TASK gives a Ga dangling bond (backed by two As and one O) with Ge in place of the Ga near the interface of Al2O3 on cation-terminated In0.5Ga0.5As(001) (0.3 Å into the In0.5Ga0.5As from interface 2, the lower cation-terminated (001) face of In0.5Ga0.5As against Al2O3) (remark: one site in one model; a metastable level in HSE06; the defect moves or rebonds away from this site; the same calculation in HSE06 missed its lab check) a transition level above valence band of In0.5Ga0.5As (-1/-2) of 0.82 eV.